gaseous SnCl2(py), name: dichloro(pyridine)tin
functional: ωB97X-D3(BJ)
zero-point vibrational energy (ZPVE): 2.553 eV